Computed values

Task: estimate the RPBE//r2SCAN+rVV10 result for the reaction HBr(g) → Br(surface) + 1/2 H2(g) on initially bare 4H-SiC(11-20) slab + 7.5 Br nm⁻² (in-plane supercell area: 1.07 nm2) (remark: r2SCAN+rVV10 missed its lab check on metals).
Answer: average reaction energy from zero to this coverage -0.65 eV

Q: What does (RPA+rSE)@PBEsol//r2SCAN+rVV10 give for the reaction HF(g) → HF(surface, split or whole) on GaN(0001) with every outermost Ga singly capped (NH2:NH3 = 3:1), after adsorptive uptake of 7.6 HF nm⁻² (in-plane supercell area: 1.05 nm2) (remark: not checked against measurements; the polar slab has an unscreened field)?
A: The average reaction energy from zero to this coverage is -1.39 eV.

Q: What does rev-vdW-DF2//r2SCAN+rVV10 give for the reaction I(g) → I(surface) on clean Rh(100) surface after uptake of 3.5 I atoms/nm² (in-plane supercell area: 1.15 nm2) (remark: r2SCAN+rVV10 missed its lab check; r2SCAN+rVV10's magnetism here may be an artefact)?
A: The average reaction energy from zero to this coverage is -3.77 eV.

Q: What does RPBE//r2SCAN+rVV10 give for the reaction H(g) → H(surface) on clean Ag(111) surface after uptake of 6.9 H atoms/nm² (in-plane supercell area: 0.86 nm2) (remark: r2SCAN+rVV10 missed its lab check)?
A: The average reaction energy from zero to this coverage is -1.97 eV.

Task: estimate the rev-vdW-DF2//r2SCAN+rVV10 result for the reaction O(g) → O(surface) on diamond(111), with one H on each top C atom, after adsorbing 18.3 O per nm² (in-plane supercell area: 0.88 nm2) (remark: r2SCAN+rVV10 missed its lab check on metals).
Answer: average reaction energy from zero to this coverage -4.55 eV

Q: What does RPBE//r2SCAN+rVV10 give for the reaction OH(surface) + HBr(g) → Br(surface) + H2O(g) on rearranged form of hydroxylated tetragonal SrTiO3(001), SrO-ended, with OH that bridge two Sr and lattice OH, after replacing 1.7 OH per nm² by Br (1.21 nm² cell) (remark: not checked against measurements)?
A: The average reaction energy from zero to this coverage is -1.10 eV and the avg. reaction energy, initial coverage 0.8 nm⁻², final coverage as stated is -1.04 eV.

Q: What does r2SCAN+rVV10 give for the reaction 1/2 Br2(g) → Br(surface) on C54-type TiSi2(001), clean and reconstructed, after Br adsorption at 3.8 nm⁻² (in-plane supercell area: 1.57 nm2) (remark: not checked against measurements; a rebuilt layer, which a real surface needn't reach)?
A: The average reaction energy from zero to this coverage is -2.46 eV and the avg. reaction energy, initial coverage 0.6 nm⁻², final coverage as stated is -2.45 eV.

Task: estimate the RPBE//r2SCAN+rVV10 result for the reaction 1/2 I2(g) → I(surface) on initially bare Au(100), after adsorbing 0.7 I per nm² (1.34 nm² cell) (remark: r2SCAN+rVV10 missed its lab check).
Answer: average reaction energy from zero to this coverage -0.75 eV